First-principles data

Task: estimate the r²SCAN+rVV10 result for B20 NiSi (001) in P2₁3, no. 198 (d_slab = 6.7 Å).
Answer: workfunction 4.7 eV
As measured, NiSi (Pnma) has a work function of 4.82 eV.

Q: What does PBE give for orthorhombic ordered W₀.₇₅Mo₀.₂₅ (010) in Cmmm, no. 65 (d_slab = 8.9 Å)?
A: The workfunction is 4.8 eV.

Q: What does PBE give for the (111) surface of fluorite-type CoSi2 in Fm-3m (12.3 Å film)?
A: The workfunction is 5.0 eV.
When CoSi2 (Fm-3m) is measured, the work function is 4.55 eV (polycrystal).

Task: estimate the LDA result for the (001) surface of rock-salt ZrN in Fm-3m (4.6 Å film).
Answer: workfunction 3.0 eV
When ZrN (Fm-3m) is measured, the work function is 3.9 eV.

Task: estimate the PBEsol result for orthorhombic ordered ThSi₀.₅Ge₀.₅ (010) in Pmc2₁, no. 26 (d_slab = 11.7 Å).
Answer: workfunction 3.4 eV

Q: What does PBE give for orthorhombic NbPS (001) in Immm, no. 71 (d_slab = 18.0 Å)?
A: The workfunction is 5.1 eV.

Task: estimate the PBE result for orthorhombic W₂MoSi₆ (110) in Fmmm, no. 69 (d_slab = 3.9 Å).
Answer: workfunction 4.9 eV

Q: What does optB88-vdW give for rhombohedral AgAl (112̄0) in R3̄m, no. 166 (d_slab = 5.9 Å)?
A: The workfunction is 4.2 eV.

Q: What does PBE give for the (010) surface of HfTiSi4 in Amm2 (7.2 Å film)?
A: The workfunction is 4.5 eV.

Task: estimate the PBEsol result for orthorhombic Ti₂Al₂CN (010) in Imm2, no. 44 (d_slab = 8.3 Å).
Answer: workfunction 3.8 eV

Q: What does optB86b-vdW give for monoclinic Ta₃Ge₄Si₂ (001) in C2, no. 5 (d_slab = 13.4 Å)?
A: The workfunction is 4.5 eV.

Task: estimate the r²SCAN result for monoclinic ordered Ta₀.₅Nb₁.₅VC₃ (100) in C2/m, no. 12 (d_slab = 4.6 Å).
Answer: workfunction 4.2 eV